DFT results

formula  case  method  remark  ²H NMR quadrupolar coupling parameter C_Q [MHz]  asymmetry parameter η of the electric field gradient tensor
low-density a-InGaZnO4 (ρ = 5.53 g/cm³)  H atom (neighbours In at 1.81 Å (which has 4 O), Zn at 1.83 Å (4 O); nearest O at 2.47 and 2.67 Å) at an O vacancy holding two H (charge 0; as two H on metals; the missing O was bonded to 4 In; nearest metals In at 2.1 Å, In at 2.3 Å, In at 2.3 Å, In at 2.5 Å and Zn at 3.5 Å)  LAK on r2SCAN geometries  such values missed their lab check, which had only other elements; a learned potential made the glass; the structure isn't a minimum in HSE06  0.066  0.12